Simulation summary

compound  case  functional  remark  result
Ni_3 on single-layer WS2  energetically best arrangement flat on the substrate  r2SCAN+rVV10  -  d_min(Ni-Ni) in the cluster 3.02 angstrom; shortest interatomic distance to S in the surface 2.08 angstrom; q_B(cluster) 0.99 e; net Hirshfeld spin moment of the cluster 0.0 μ_B; E_adh (vs. isolated cluster at its as-adsorbed geometry, positive if bound) 6.72 eV
gas-phase reaction Zn(NMe2)2 + HF → ZnF(NMe2) + HNMe2  -  CCSD(T)//PBE0-D3(BJ)  not checked against measurements  reaction enthalpy ΔH_r at T = 298 K -45.6 kJ/mol